According to HSE06, Rb4HCl3 in No. 65 has a theoretical band-gap energy of 4.70 eV. At the HSE06 level, In in I4/mmm (+1% uniaxial strain along [001]) shows a DOS near EF (about ±0.2 eV) of 0.369 states/eV per atom and an average electron speed at the Fermi level of 17.64 10⁵ m/s. At the MEAM (force field) level, Mn2Fe2Ni in I4mm shows a lowest zone-center optical phonon frequency (negative if imaginary) of 93.74 cm-1. At the HSE06 level, LiScAuAl in No. 216 shows an elastic stiffness coefficient c44 of 92.68 GPa, a VRH Poisson's ratio of 0.226, a polycrystalline longitudinal sound velocity of 5.168 km s⁻¹, a polycrystalline shear wave velocity of 3.076 km s⁻¹ and a Debye temperature derived from elastic moduli of 399.0 K. According to r2SCAN, Na2PbHgCl6 in R3 (+0.75% uniaxial strain along [1-100]) has an a of 7.057 Å, a c of 18.88 Å, a ρ_calc of 4.098 g/cc, an average nearest-neighbor distance of 2.715 Å, a shortest Pb–X distance (X in the first shell) of 2.831 Å and a longest center-to-vertex distance in the Pb coordination polyhedron of 2.972 Å. According to r²SCAN+rVV10, SnSi2Ge3 in No. 44 has a directional harmonic mean hole mass ⟨1/mh*⟩⁻¹ of 0.118 m_0. At the PBEsol+SOC level, Gd2Co2Si5Ge in No. 38 shows a magnetization M of 1.36 μB per atom. According to PBEsol, Al2SSe2 in No. 9 (-1% biaxial strain in the (010) plane) has a total energy per atom referenced to zero strain of 1.041 meV/atom and a direction-averaged in-plane stress σip (positive for tension) of -0.718 GPa. At the HSE06 level, CsRbNa2S2 in No. 99 shows a heat of formation of -1.14 eV atom⁻¹. According to rVV10, MgSn3O4 in No. 38 has an average volume per atom of 18.5 Å^3/atom. According to r²SCAN+rVV10, NbReSeTe3 in No. 156 has a lowest zone-center optical phonon frequency (negative if imaginary) of 24.07 cm-1. According to HSE06, KNaIn2Br4 in No. 10 has a theoretical direct gap Eg,dir of 3.208 eV. According to r2SCAN, B3N2P in No. 119 (+1.5% biaxial strain in the (110) plane) (remark: doubtful: two programs disagree under PBEsol) has a κl,avg (300 K) of 139.2 W/mK, an in-plane (⊥ c) lattice thermal conductivity at 300 K of 157.6 W/mK and an isotopically pure lattice thermal conductivity κ_pure at 300 K, averaged over x, y and z of 152.1 W/mK. At the PBEsol level, L12 titanium trialuminide in No. 221 (+3% shear strain between [110] and [001]) shows a lowest zone-center optical phonon frequency (negative if imaginary) of 258.2 cm-1. At the mBEEF level, TiTa2Nb2 in C2/m shows a theoretical band-gap energy of 0.00 eV. At the PBEsol level, ordered Rb0.75Na0.25I in No. 65 shows an incompressibility of 12 GPa. At the MACE-MPA-0 (machine-learned potential) level, MoMn2Al in Fm-3m (-1.5% biaxial strain in the (001) plane) shows an average volume per atom of 12.7 Å^3/atom. At the r²SCAN+D3(BJ) level, Sb3GaSe4Te2 in Cm shows an average volume per atom of 28.6 Å^3/atom. At the LDA level, Ta4CoSi in I422 (+1.6% uniaxial strain along [110]) shows an average volume per atom of 15.3 Å^3/atom. At the PBEsol level, Al4PAsSb2 in No. 25 shows an average volume per atom of 25.3 Å^3/atom. At the PBEsol level, wurtzite boron arsenide shows a static k value of 9.8. According to r²SCAN+SOC, IrPtSn4 in No. 123 has an average volume per atom of 21.9 Å^3/atom. According to GFN1-xTB (tight binding), 3R-NbS2 in R3m (remark: doubtful: it relaxed to a cell whose proportions differ from the given one's by over 8%) has an average volume per atom of 16.0 Å^3/atom. At the PET-MAD-S 1.6+D3(BJ) (machine-learned potential) level, Cs2SrCdCl6 in Fm-3m (remark: without LO-TO splitting) shows a highest Γ-point phonon frequency of 292 cm-1.